We ran PBE on a (11-20)-oriented surface of rhombohedral NiPt (R-3m) (thickness t = 9.5 Å) and found that its density of states within about 0.2 eV of the Fermi level is 1.601 states/eV per atom, its spin polarisation near the Fermi level is -64.56 % and its largest spin moment on one atom is 0.892 μB.

We ran PBE on Pb substituting for In (next to 3 As and 1 Sb) in In3AsSb2 (P3m1) (16.7% Pb) and found that its density of states within about 0.4 eV of the Fermi level is 0.161 states/eV per atom.

When a neutral W-on-Zn antisite in Ba2ZnWO6 (Fm-3m) (40-atom cell) is calculated with r2SCAN (remark: doubtful: two programs disagree under PBEsol), the largest spin moment on one atom is 1.416 μB.

When the neutral point defect V_N (next to 6 Hf) in tetragonal Hf6ZrInN8 (I4/mmm) (supercell size: 32 atoms) is calculated with PBEsol, the density of states within about 0.4 eV of the Fermi level is 0.312 states/eV per atom.

When bulk SnTe (NaCl type, Fm-3m) is measured, the band gap is 0.18 eV (300 K). When a (110)-oriented surface of cubic tin telluride (thickness t = 4.5 Å) is calculated with HSE06, the calculated band gap is 1.4 eV.

In the lab, undoped SiC (2H, P63mc) shows a band gap of 3.2 eV. When the neutral point defect C_Si in wurtzite silicon carbide (supercell size: 36 atoms) is calculated with HSE06@PBE, the calculated widest gap near the Fermi level is 3.196 eV and the calculated gap between filled and empty levels is 3.196 eV.

We ran MACE-MPA-0 (machine-learned potential) on a (100)-oriented surface of tetragonal SrCu2Sb2 (P4/nmm) (thickness t = 4.5 Å) and found that its surface energy is 0.5 J/m².

We ran HSE06@PBE on a 2D sheet of monoclinic MgPb3I8 (P2/m) (1 ML) and found that its ionization potential is 6.6 eV.

When monoclinic BiSbSe2I2 (P21/m) is calculated with PBE+D3(BJ), the mean spacing of the layers is 6.671 Å.

We ran PBEsol on the point defect Sb_Mg in rutile magnesium fluoride (P42/mnm) (doped at 1 in 8, biaxially strained by -2.4% in the (001) plane) and found that its substitution energy is 7.6 eV.

We ran PBEsol on the neutral point defect As_Sb in trigonal GaAlAsSb (P3m1) (36-atom supercell, elemental reference states) and found that its defect formation energy is -0.5 eV.

When Hf2Ti2VN5 (Imm2) is calculated with PBEsol (remark: doubtful), the largest spin moment on one atom is 0.295 μB.

When the neutral point defect Cu_P in hexagonal CaCuP (P63/mmc) (supercell size: 24 atoms) is calculated with r2SCAN, the density of states within about 0.4 eV of the Fermi level is 0.216 states/eV per atom.

We ran rSCAN on the (010) surface of AlGaAs2 (Cm) (9.9 Å film) and found that its calculated smallest direct gap is 1.986 eV.

When the point defect Hg_In in cubic In4Sb3As (P-43m) (1/16 substitution) is calculated with PBEsol+D3 (remark: doubtful: it includes the strain energy of another functional's geometry), the substitution energy is 0.7 eV.

We ran PBE on a 2D sheet of TaNbSe2S2I4 and found that its ionization potential is 5.2 eV.